formula	symmetry	case	measured	functional	remark	result
GeBi2Sb2Te7	P3m1	-2.4% biaxial strain in the (0001) plane, other dimensions held	-	optB88-vdW	-	hole effective mass m_h* harmonically averaged over directions 0.065 m_0; energy difference ΔE with respect to the unstrained lattice 11.45 meV atom⁻¹; mean in-plane normal stress in the tension-positive convention -2.341 GPa
ordered Zr0.5Hf0.5O2	P-4m2	under 12 GPa pressure	-	r2SCAN	-	hole effective mass m_h* harmonically averaged over directions 1.091 m_0
cesium lutetium sulfide (CsLuS2)	R-3m	-	-	PBE	-	hole effective mass m_h* harmonically averaged over directions 0.526 m_0
Sb2CoAlO6	Pmm2	-	-	rev-vdW-DF2	doubtful: the gap is so narrow that the bands may be inverted	hole effective mass m_h* harmonically averaged over directions 1.625 m_0
chalcopyrite zinc silicon arsenide	-	biaxial ε_∥ = -3%, (100) plane	-	mBJ	-	hole effective mass m_h* harmonically averaged over directions 0.239 m_0
GeSi2N4	P2_1/m	under 15 GPa pressure	-	rSCAN	-	hole effective mass m_h* harmonically averaged over directions 1.108 m_0
CsLuC2O6	C2/c	under uniaxial strain of +2% in the [100] direction, other dimensions fixed	-	r²SCAN+D4	doubtful	hole effective mass m_h* harmonically averaged over directions 2.974 m_0
Sn3GeSi2N8	Pm	under biaxial strain of +1.6% in the (010) plane, other dimensions fixed	-	PBE+D3(BJ)	doubtful	hole effective mass m_h* harmonically averaged over directions 2.087 m_0
indium gallium aluminum sulfide (In2GaAlS6)	P-6m2	-	-	PBEsol	-	hole effective mass m_h* harmonically averaged over directions 0.785 m_0
Pb3ZnS2Se2	P3m1	-	-	LDA	-	hole effective mass m_h* harmonically averaged over directions 0.547 m_0
SnSi5C6	Pm	under biaxial strain of +1.5% in the (001) plane, other dimensions fixed	-	PBEsol	-	hole effective mass m_h* harmonically averaged over directions 0.533 m_0
InBPSb	R3m	-	-	PBEsol	-	hole effective mass m_h* harmonically averaged over directions 0.152 m_0; Hill shear modulus 46.37 GPa; Young's modulus (Voigt–Reuss–Hill average) 115.8 GPa; elastic constant C11 141.8 GPa; elastic constant C12 41.28 GPa
bismuth aluminum sulfide (BiAlS3)	P2_1/m	-	-	AM05	-	hole effective mass m_h* harmonically averaged over directions 0.477 m_0
indium gallium oxide (InGaO3)	R32	-	-	LDA	doubtful	hole effective mass m_h* harmonically averaged over directions 2.356 m_0
B1 strontium selenide	-	biaxial ε_∥ = +3%, (001) plane	-	GLLB-SC	-	hole effective mass m_h* harmonically averaged over directions 0.546 m_0
potassium iodide (KI)	Pm-3m	biaxial ε_∥ = +2.4%, (110) plane	-	PBE	-	hole effective mass m_h* harmonically averaged over directions 0.913 m_0; energy difference ΔE with respect to the unstrained lattice 2.616 meV atom⁻¹; mean in-plane normal stress in the tension-positive convention 0.406 GPa
tin bismuth tantalum oxide (Sn2BiTaO6)	Fm-3m	-	-	PBE	doubtful: the gap is so narrow that the bands may be inverted	hole effective mass m_h* harmonically averaged over directions 0.321 m_0
Zn2HfSnO6	R3	+1.5% shear strain between [0001] and [11-20]	-	PBE	-	hole effective mass m_h* harmonically averaged over directions 2.511 m_0; energy difference ΔE with respect to the unstrained lattice 0.594 meV atom⁻¹; τ 1.070 GPa
tetragonal WO3	P4/ncc	-3% biaxial strain in the (100) plane	-	PBE	doubtful	hole effective mass m_h* harmonically averaged over directions 1.823 m_0
ilmenite-type MgSnO3	R-3	-	-	PBEsol	-	hole effective mass m_h* harmonically averaged over directions 1.855 m_0
low-temperature lithium arsenate	-	-	-	PBE	-	hole effective mass m_h* harmonically averaged over directions 2.990 m_0
39R-silicon carbide	-	biaxial ε_∥ = +3%, (0001) plane	unstrained SiC (4H, P63mc): hole mass 1 m_e (300 K)	GFN1-xTB (tight binding)	-	hole effective mass m_h* harmonically averaged over directions 0.761 m_0
cadmium pyrophosphate (Cd2P2O7)	C2/m	-	-	PW91	-	hole effective mass m_h* harmonically averaged over directions 1.624 m_0
HfNbO4	C2/m	-	-	LAK	doubtful	hole effective mass m_h* harmonically averaged over directions 2.103 m_0